Simulation summary

Task: estimate the r2SCAN+rVV10 result for the reaction Si-F + H2O → Si-OH + HF of one molecule with one Si-F bond in fluorosilicate glass (SiOF) with 7% F (modelled as Si36F8O68) (mean over 3 typical bonds) (remark: this method missed its lab check on reaction energies; the glass is a bond-switching model).
Answer: reaction energy (from the free gas and the empty glass, with the by-product removed to the gas, negative if favourable) 0.31 eV

Task: estimate the r2SCAN+rVV10//rev-vdW-DF2 result for CH₃CH₂CH₂CH₂* dissociation to CH₃CH₂CHCH₂* + H* at the (0001) surface of ruthenium (remark: not checked against measurements).
Answer: reaction energy (each species adsorbed separately) -0.63 eV

Q: What does rev-vdW-DF2//r2SCAN+rVV10 give for the etch step *AlI + *I → AlI2(g) (the Al is an adatom, and takes I from the terrace) on Al(111) with a terrace I coverage of 3.6 nm⁻² (surface unit cell of 1.10 nm²) (remark: not checked against measurements; another form of the site takes a further ligand with no barrier; other bonds change too)?
A: The reaction energy (to the adsorbed products, before desorption) is -0.26 eV.

Q: What does optB88-vdW//rev-vdW-DF2 give for CH₄* → CH₃* + H* on Rh(111) at a CH₃ precoverage of 6.0 nm⁻² (1.01 nm² surface supercell) (remark: not checked against measurements; the search may have missed a lower arrangement of the layer)?
A: The reaction energy (each species adsorbed separately) is 0.26 eV.

Q: What does PBE0-D3(BJ) on r2SCAN+rVV10 geometries give for the reaction Al-O + HF → Al-F + H-O of one molecule with one Al-O bond in amorphous Al2O3 (at one 1.68 Å bond picked for a low product, with the attacked Al bonded to 4 O, and the leaving O to 2 Al at an angle of 125° to the bond) (remark: the same calculation in r2SCAN+rVV10 missed its lab check on reaction energies; a learned potential made the glass; other bonds change too; the search is unsure in glasses with a metal; the molecule falls apart with no barrier; the attacked bond doesn't fully break)?
A: The reaction energy (from the free gas and the empty glass, negative if favourable) is -1.41 eV.

Task: estimate the optB88-vdW//rev-vdW-DF2 result for the reaction SiC* → C* + Si* on Si-terminated TaSi2(10-12) (remark: not checked against measurements; the surface itself rearranges).
Answer: reaction energy (each species adsorbed separately) 0.88 eV

Task: estimate the rev-vdW-DF2//r2SCAN+rVV10 result for the reaction [C4H9S]* + Hf(NO3)4 → NO3* + [C4H9S]Hf(NO3)3 at a full inhibitor layer of butanethiol (bound by BuSH → C4H9S* + ½ H2; 6.1 per nm²), less one molecule per cell, on bare Cu(111) slab (1.48 nm² surface unit cell) (remark: not checked against measurements).
Answer: reaction energy (from the separated reactants to the separated products) 1.40 eV

Q: What does rev-vdW-DF2 give for the reaction NH3* → NH2* + H* on Ni(111) (remark: not checked against measurements)?
A: The reaction energy (each species adsorbed separately) is 0.02 eV.

Q: What does optB88-vdW//rev-vdW-DF2 give for CHNH* → HCN* + H* on Co/Si-terminated CoSi(100) (remark: not checked against measurements)?
A: The reaction energy (each species adsorbed separately) is 0.56 eV.

Q: What does r2SCAN+rVV10//rev-vdW-DF2 give for the reaction Al(Me-amd)* → Al* + Me-amd* on Al/Co-terminated CoAl(110) (Me-amd: N,N'-dimethylacetamidinate) (remark: this method puts whole depositions too far uphill; the slab's lower magnetic state isn't used)?
A: The reaction energy (each species adsorbed separately) is 0.56 eV.

Task: estimate the rev-vdW-DF2//r2SCAN+rVV10 result for the etch step (*N)2SiF2 + HF(g) → (*N)SiF3 + *NH (HF breaking the Si-N back bond; once the site has reacted with 1 HF; the site also has a dative bond to *NH2) on β-Si₃N₄(0001) (F: 6.0 nm⁻², NH: 6.0 nm⁻²) (1.50 nm² supercell) (remark: not checked against measurements; other bonds change too).
Answer: reaction energy (from the separated reactants to the product) -1.49 eV and reaction energy (from the separated reactants to the product, at the best site found) -1.49 eV

Task: estimate the RPBE//rev-vdW-DF2 result for the reaction chain-C6* → 2 CCC* on Si-terminated MnP-type RhSi(011) (axes b < a < c) (chain-C6: a chain of bare carbon atoms) (remark: not checked against measurements).
Answer: reaction energy (each species adsorbed separately) 1.29 eV

Q: What does r2SCAN+rVV10//rev-vdW-DF2 give for the reaction cyclo[C(CC)CCHCHCH]* → cyclo[CCCHCHCH]* + C2* on Al/Ir-terminated IrAl(110) (remark: not checked against measurements)?
A: The reaction energy (each species adsorbed separately) is 0.23 eV.

Task: estimate the optB88-vdW//rev-vdW-DF2 result for the surface reaction Ti(C₂H₅)I₃* + H* → TiI₃* + C₂H₆* on the Al-terminated Al₃Ti(110) surface (remark: this method puts whole depositions too far uphill).
Answer: reaction energy (each species adsorbed separately) -0.48 eV

Task: estimate the RPBE//rev-vdW-DF2 result for the reaction Ir(CH3C(O)CHC(CH2)O)* → Ir* + CH3C(O)CHC(CH2)O* on Si-terminated IrSi(011) (axes b < a < c) (remark: this method puts whole depositions too far uphill).
Answer: reaction energy (each species adsorbed separately) 0.21 eV

Task: estimate the RPBE//r2SCAN+rVV10 result for the etch step *NbCl + *Cl → NbCl2(g) (the Nb is an adatom, and takes Cl from the terrace) on Nb(110) with 3.3 Cl per nm² on its terrace (1.23 nm² cell) (remark: not checked against measurements; its electronic state is in doubt).
Answer: reaction energy (to the adsorbed products, before desorption) 0.25 eV and reaction energy (to the adsorbed product in its lowest form found) -0.02 eV

Task: estimate the RPBE//r2SCAN+rVV10 result for the etch step *IrBr2 + *Br → IrBr3(g) (the Ir is an adatom, and takes Br from the terrace) on Ir(111) with 1.0 Br per nm² on its terrace (1.02 nm² cell) (remark: not checked against measurements; the product is barely a minimum).
Answer: reaction energy (to the adsorbed products, before desorption) -0.08 eV

Q: What does RPBE//rev-vdW-DF2 give for Rh(CH₂CHCH₂)(CO)* → Rh(CH₂CHCH₂)* + CO* on Al/Rh-terminated RhAl(110) (remark: this method puts whole depositions too far uphill)?
A: The reaction energy (each species adsorbed separately) is 0.20 eV.

Q: What does rev-vdW-DF2 give for the splitting of surface-bound Si₃H₈ into surface-bound SiH₃SiH₂SiH₂ and one hydrogen adatom on the silicon/titanium-terminated (131) face of C54 TiSi₂ (a-axis shortest, c-axis longest) (remark: not checked against measurements; a bond is so stretched that an adsorbate may be little more than its pieces)?
A: The reaction energy (each species adsorbed separately) is -0.61 eV.

Q: What does rev-vdW-DF2//r2SCAN+rVV10 give for the etch step (*Ge)SiCl3 + Cl(g) → *Ge• + SiCl4(g) (Cl• breaking the last Si-Ge back bond, from the Si side; once the site has reacted with 2 Cl2; Ge in place of three of the site's Si neighbours) on dimer-reconstructed Si(100)-(2×1) surface with each dimer atom capped by one Cl (surface unit cell of 1.18 nm²) (remark: not checked against measurements; includes the strain of a crowded layer; other bonds change too; without the halogen atom's spin-orbit coupling)?
A: The reaction energy (from the separated reactants to the separated products) is -4.19 eV and the reaction energy (from the separated reactants to the adsorbed products, before desorption) is -4.49 eV.

Q: What does optB88-vdW//r2SCAN+rVV10 give for the reaction O-H* + Hf(OtBu)4 → O-Hf(OtBu)3* + tBuOH (Hf(OtBu)4 = tetrakis(tert-butoxo)hafnium) at a full inhibitor layer of butanethiol (bound by BuSH + OH* → C4H9S* + H2O; 3.3 per nm²) on amorphous HfO2 with 6.7 OH per nm² (1.19 nm² cell) (remark: not checked against measurements; a surface atom is drawn up, over an unknown barrier; one patch of a glass that a learned potential made)?
A: The reaction energy (from the separated reactants to the adsorbed products) is -0.24 eV and the reaction energy (from the separated reactants to the separated products) is 0.25 eV.

Q: What does r2SCAN+rVV10 give for the reaction H* + H* → H2(g) (recombinative desorption) at the two atoms of one dimer (Si-H and Si-H) on otherwise clean Si₀.₅Ge₀.₅(001)-(2×1) coherently strained to Si (−2.0% strain) (surface cell area 2.36 nm²) (remark: not checked against measurements; one random arrangement of the alloy)?
A: The reaction energy (to the separated products) is 2.00 eV, the reaction energy (to the adsorbed products, before desorption) is 1.94 eV and the desorption energy of the gaseous product is 0.06 eV.

Task: estimate the rev-vdW-DF2 result for CH₃C(CH₃)N* dissociation to CH₃C(CH₂)N* + H* at the (110) surface of tungsten (remark: not checked against measurements).
Answer: reaction energy (each species adsorbed separately) -0.70 eV

Task: estimate the optB88-vdW//rev-vdW-DF2 result for SiCl_ads → Cl_ads + Si_ads on the (321) surface of molybdenum (remark: not checked against measurements).
Answer: reaction energy (each species adsorbed separately) -1.40 eV

Task: estimate the optB88-vdW//rev-vdW-DF2 result for the reaction TaCl5* → TaCl4* + Cl* on N-terminated ε-TaN(10-11) (remark: this method puts whole depositions too far uphill).
Answer: reaction energy (each species adsorbed separately) -1.76 eV

Task: estimate the rev-vdW-DF2//r2SCAN+rVV10 result for the reaction H(g) + H* → H2(g) (abstraction by a radical) at a surface Ge atom on H-covered Ge(110) (1.36 nm² cell) (remark: not checked against measurements).
Answer: reaction energy (from the separated reactants to the separated products) -1.71 eV, reaction energy (from the separated reactants to the adsorbed products, before desorption) -1.75 eV and desorption energy of the gaseous product 0.04 eV

Task: estimate the PBE0-D3(BJ) on r2SCAN+rVV10 geometries result for the reaction B-N + H2 → B-H + H-N of one molecule with one B-N bond in a-SiBCN containing 8 at.% H (Si₂₈B₂₄N₅₄C₈H₁₀ cell) (at one 1.44 Å bond picked for a low product, with the attacked B bonded to 2 N and 1 C, and the leaving N to 1 H and 2 B at angles of 104° and 114° to the bond) (remark: the same calculation in r2SCAN+rVV10 missed its lab check on reaction energies; the glass is a bond-switching model; this glass's gap and easiest reactions may be those of defects).
Answer: reaction energy (from the free gas and the empty glass, negative if favourable) -1.62 eV

Q: What does RPBE//rev-vdW-DF2 give for the reaction Al(C2H5)2F* → Al(C2H5)F* + C2H5* on Al-terminated Al3Ta(110) (remark: this method puts whole depositions too far uphill)?
A: The reaction energy (each species adsorbed separately) is 0.03 eV.

Q: What does rev-vdW-DF2 give for the reaction Al(C2H5)2I* → Al(C2H5)I* + C2H5* on Al/Sc-terminated Al3Sc(111) (remark: this method puts whole depositions too far uphill; an adsorbate has partly split)?
A: The reaction energy (each species adsorbed separately) is 0.08 eV.

Q: What does RPBE//r2SCAN+rVV10 give for the reaction O-H* + (O)2GaEt* → (O)3Ga* + C2H6 (later ligand exchange; following O-H* + GaEt3 → O-GaEt2* + C2H6 and then O-H* + O-GaEt2* → (O)2GaEt* + C2H6; the grafted Ga is bonded to two O and two OH of the surface) on hydroxylated β-Ga2O3(010), with 5.8 terminal OH and 5.8 bridging OH per nm² (1.37 nm² cell) (remark: not checked against measurements)?
A: The reaction energy (to the separated products) is -0.02 eV, the reaction energy (to the adsorbed products, before desorption) is 0.28 eV and the desorption energy of the gaseous product is -0.30 eV.

Task: estimate the rev-vdW-DF2//r2SCAN+rVV10 result for the reaction SiH2* → SiH* + H* (decomposition of an adsorbed fragment; the group's H moves to a surface Si atom that is bonded to its site) bridging neighbouring atoms of two dimers in one row (Si and Si) on otherwise clean Si(001)-2×1, with one C atom just under the site (2.36 nm² cell) (remark: not checked against measurements).
Answer: reaction energy (to the product, at the best site found) -0.75 eV

Q: What does rev-vdW-DF2 give for dissociation of adsorbed CH₃CHC into adsorbed CH₂CHC and an adsorbed H atom on Ni-terminated δ-Ni₂Si(100) (axes b < a < c) (remark: not checked against measurements)?
A: The reaction energy (each species adsorbed separately) is 0.27 eV.